DFT results

When CH3I* dissociation to CH3* + I* at the (111) surface of copper is calculated with harmonic transition-state theory on r²SCAN+rVV10//rev-vdW-DF2 (remark: the same calculation in rev-vdW-DF2 missed its lab check on barriers), the log10 of the forward rate constant in s⁻¹ (200 °C) is 8.4, the log10 of the forward rate constant in s⁻¹ (300 °C) is 9.1, the log10 of the forward rate constant in s⁻¹ (400 °C) is 9.7, the log10 of the backward rate constant in s⁻¹ (300 °C, per site at unit coverages) is -2.2 and the log10 of the reaction probability per collision from the gas (300 °C) is -0.1. We ran harmonic transition-state theory on rev-vdW-DF2 on the reaction TiNCl2* → TiNCl* + Cl* on N/Ti-terminated TiN(100) (remark: this method missed its lab check on barriers) and found that its log10 of the forward rate constant in s⁻¹ (200 °C) is -2.8, its log10 of the forward rate constant in s⁻¹ (300 °C) is -0.1, its log10 of the forward rate constant in s⁻¹ (400 °C) is 1.9 and its log10 of the backward rate constant in s⁻¹ (300 °C, per site at unit coverages) is 9.7.